Computed values

Compound & Space group & Theory & Longest Zr–neighbour distance in the first coordination sphere [Å] \\
\hline
Zr$_{2}$SrBaO$_{6}$ & Amm2, #38 & DFT-LDA & 2.094 \\